Computed values

bare Pt(111) versus amorphous SiO2 with 4.1 OH per nm², initial uptake of dicarbonyl(methylcyclopentadienyl)(nitrosyl)molybdenum with no inhibitor, precursor at 10 Pa | transition-state theory on r²SCAN+rVV10 (no better than guessing on published processes) (remark: this method missed its lab check on sticking probabilities; first steps on ideal surfaces, not a film's selectivity; one patch of a glass that a learned potential made; the slab has a lower form; this approach missed its lab check on selectivity; uptake on Pt(111) may be too high) | log10 of the Pt(111)/SiO2 uptake rate ratio at 150 °C 13.4 | log10 of the Pt(111)/SiO2 uptake rate ratio at 250 °C 11.8 | log10 of the Pt(111)/SiO2 uptake rate ratio at 350 °C 10.7